Calculated properties

Compound, Case, Method, Remark, Result
zincblende zinc sulphide, "(Cl_{S}–H_{i}) defect complex, charge 0, atom: Cl with 4 Zn at 2.36 to 2.79 Å, part of the defect", r2SCAN meta-GGA, -, Bader charge of Cl (ground state) -0.67 e
antipolar orthorhombic (Pbca) Hf0.5Zr0.5O2 with Sr on 6.25% of the cation sites and compensating vacancies on 3.12% of the O sites, "clamped to the polar phase's (111) plane at 0% biaxial strain, in its own lowest orientation, one quasi-random Hf15Zr15Sr2O62 cell", r2SCAN meta-GGA, not checked against measurements, energy relative to the polar Pca21 film -19.1 meV per formula unit
adsorbed CH3C(CH)O on Al/Ru-terminated RuAl(110), -, optB88-vdW//rev-vdW-DF2, the same calculation in rev-vdW-DF2 missed its lab check, "formation energy (against CH4(g), H2O(g) and H2(g)) 1.95 eV"
β-Si3N4(0001) with 6.0 NH2 and 6.0 NH per nm², "band of the wag of NH2 bonded to Hf and Si (mixed with the twist of NH2 bonded to Hf and Si; antisymmetric Si-N stretch of N bonded to Hf and two Si; the 2nd highest in wavenumber of 4 such; one mode per cell) at the reacting site after the step N-H* + HfI4 → N-HfI3* + HI, 1.5 nm² cell", DFT (PBEsol), such values missed their lab check in r2SCAN+rVV10; the product may have lower forms, harmonic wavenumber 1000 cm-1
amorphous 1:4:1 indium-gallium-zinc oxide, "O atom (bonded to 1 In, 2 Ga and 1 Zn at 1.90 to 2.39 Å), melt-quench model no. 8, without defects", LAK on r2SCAN geometries, such values missed their lab check; a learned potential made the glass, quadrupole coupling C_Q of ¹⁷O -3.73 MHz
"bare, unpassivated (110) InP", "F atom (bonded to C; one of 6 alike) of intact adsorbed hexafluoroacetylacetone (enol), θ = 0.68 nm⁻²", r2SCAN ΔSCF on r2SCAN+rVV10 geometries, not checked against measurements, "core-level F 1s binding-energy shift (relative to F bonded to C in gaseous Hhfac, a mean over 6 such atoms) -1.87 eV; initial-state part of the F 1s shift (relative to F bonded to C in gaseous Hhfac, a mean over 6 such atoms) -0.54 eV; final-state (screening) part of the F 1s shift (relative to F bonded to C in gaseous Hhfac, a mean over 6 such atoms) -1.33 eV"
(101) face of α-cristobalite (SiO2) bearing 4.9 single silanols (≡Si–OH) per square nanometre, "reaction O-SnCl3* + NH3 → O-SnCl2(NH2)* + HCl (co-reactant's ligand exchange; following O-H* + SnCl4 → O-SnCl3* + HCl; the grafted Sn is bonded to one O of the surface), calculated in a cell of 1.63 square nanometers", transition-state theory on HSE06-D3(BJ)//r2SCAN+rVV10, r2SCAN+rVV10 missed its lab check on barriers; a lower path may exist; the products lie above the transition state, "log10 of the rate of crossing the barrier in s⁻¹ (from the gas at 1 Torr, per free site, 400 °C) 1.8; log10 of the rate constant of crossing the barrier in s⁻¹ (from the adsorbed state, 100 °C) -4.6; log10 of the rate constant of crossing the barrier in s⁻¹ (from the adsorbed state, 200 °C) -1.1; log10 of the rate constant of crossing the barrier in s⁻¹ (from the adsorbed state, 300 °C) 1.1; log10 of the rate constant of crossing the barrier in s⁻¹ (from the adsorbed state, 400 °C) 2.7"
oxidation of the In–As bond in the InAs cluster model In(OH)2(H2O)-AsH2 by H2O2 in aqueous solution, "multi-step oxidation in 1 M etchant, no added explicit water molecules", ωB97M-V/C-PCM//B3LYP-D4, this method missed its lab check; includes the metal's uptake of water; the metal may hold too few waters, Gibbs energy of the product complex relative to the separated reactants (25 °C) -250.5 kJ/mol